* 4H-germanium (P63/mmc, #194), (0001) slab, 6.7 Å film, hydrogen-capped: DFT (PBE) E_surf with the bulk solid and H2 molecules as reference states 0.229 J/m2
* Mg3Sn2PbS3Se3 (Cm, #8): DFT (PBE) average distance between Pb and its 6 nearest neighbours 3.015 angstrom, average distance between Sn and its 6 nearest neighbours 2.989 angstrom
* wurtzite cadmium(II) telluride, (10-10) slab, 16.2 Å film: DFT (PBE) specific surface energy 0.18 J/m2
* Cr3AlO4Cl4 (Amm2, #38), 2D form, 2 layers: DFT (LDA) (remark: doubtful) conduction band minimum below the vacuum level 5.06 eV
* Co3O4 (cobaltosic oxide) (Fd-3m, #227), magnesium on the cobalt site (MgCo) (4-fold site), 1 in 12: DFT (PBEsol) net spin magnetic moment per cell 3.002 μB, maximum site-projected spin moment 2.217 μB
* wurtzite CdS (P63mc): PBE+D3(BJ) calculated band gap 1.19 eV [measured: band gap = 2.53 eV (298 K)]
* Mo2STe3 (P3m1, #156), neutral molybdenum vacancy (VMo) (next to 3 S and 3 Te), 24-atom cell: DFT (LDA) (remark: doubtful) net spin magnetic moment per cell 0.001 μB
* Sn2Ge5Si (P3m1, #156), phosphorus on the germanium site (PGe) (site 1 of 5), 20% P: DFT (r2SCAN) a-axis length 4.153 angstrom, lattice parameter c 13.48 angstrom, average bond length at the dopant site (4 nearest neighbors) 2.534 angstrom, relative change in volume per atom -0.820 %
* wurtzite BeO (P63mc), (10-10) surface, 18.7 Å film: DFT (PBEsol) conduction band minimum below the vacuum level 1.35 eV [measured: BeO (P63mc): electron affinity = 1.5 eV]
* Y2Sc3AlN6 (P3m1, #156): SevenNet-0+D3(BJ) (machine-learned potential) E_form -1.82 eV per atom
* Cd2SSe (R3m), neutral Cd vacancy (next to 3 S and 1 Se), 28-atom cell: DFT (PBEsol) calculated largest eigenvalue gap in the neighborhood of the Fermi level 0.918 eV, calculated occupied-unoccupied gap 0.000 eV
* Zn2SeTe (P3m1, #156), (11-20) slab, 6.2 Å film: DFT (LDA) calculated direct band gap 2.092 eV [measured: bulk ZnSe0.5Te0.5 (alloy, F-43m): band gap = 2.3 eV]
* β-TaNO (P21/c): SevenNet-0 (machine-learned potential) E_form -1.97 eV per atom
* SrPbTi2O6 (Pmm2, #25), nitrogen on the oxygen site (NO) (site 4 of 4), 16.7% N: DFT (PBE) calculated largest eigenvalue gap in the neighborhood of the Fermi level 0.803 eV [measured: Pb0.5Sr0.5TiO3 (alloy): optical gap = 3.55 eV (film)]
* HfSiO4 (Cmmm), (010) surface, 9.8 Å film: DFT (PBEsol) (remark: doubtful: it includes the strain energy of another functional's geometry) specific surface energy 1.53 J/m2
* In2NP (R3m, #160), neutral indium vacancy (VIn) (next to 3 N and 1 P), 28-atom cell: DFT (PBE) density of states within about 0.4 eV of the Fermi energy 0.340 states/eV per atom
* RuRhCoAl3 (Amm2), (010) surface, 6.2 Å film: DFT (r2SCAN) specific surface energy 2.46 J/m2
* wurtzite AlN (P63mc): DFT (LDA) calculated largest eigenvalue gap in the neighborhood of the Fermi level 4.363 eV, calculated occupied-unoccupied gap 4.363 eV [measured: band gap = 5.9 eV]
* Y2BiO2 (I4/mmm, #139), (101) slab, 11.1 Å film: DFT (LDA) vacuum work function 2.59 eV
* InGa2AlP4 (P-4m2, #115), neutral indium on the gallium site (InGa), 32-atom cell, from the pure elements: DFT (LDA) (remark: doubtful: it includes the strain energy of another functional's geometry) defect formation enthalpy ΔHf 0.40 eV
* WGeSi (I4mm, #107): revPBE density of states within about 0.4 eV of the Fermi energy 0.191 states/eV per atom
* geikielite (magnesium titanium trioxide), (0001) slab, 13.9 Å film: BLYP (remark: doubtful: it includes the strain energy of another functional's geometry) specific surface energy 0.98 J/m2
* Ga4AlP2As3 (R3m, #160), (11-20) slab, 7.8 Å film: DFT (LDA) ⟨dNN⟩ 2.365 angstrom, slab thickness d between the centres of the outermost atoms 6.527 angstrom, minimum atomic pair distance r_min 2.302 angstrom
* Ta2SiGe (Pmm2, #25), neutral tantalum on the germanium site (TaGe), 32-atom cell, from the pure elements: DFT (PBEsol) defect formation enthalpy ΔHf 0.82 eV